DFT-r2SCAN predicts that HfTi3 (space group Cmcm, no. 63) has a DOS within ~0.2 eV of EF of 0.929 states/eV per atom. r2SCAN+rVV10 predicts that VTi2SiC4 (space group P3m1) (-1.5% uniaxial strain along [11-20]) has a DOS within ~0.2 eV of EF of 0.314 states/eV per atom. WC gives CaYCuZn (space group F-43m, no. 216) a DOS within ~0.2 eV of EF of 0.643 states/eV per atom and an average vF of 4.632 10⁵ m/s. DFT-r2SCAN predicts that Zr2Co (space group I4/mmm, no. 139) (on the lattice of Ti2Co) has a DOS within ~0.2 eV of EF of 0.834 states/eV per atom and an average vF of 3.738 10⁵ m/s.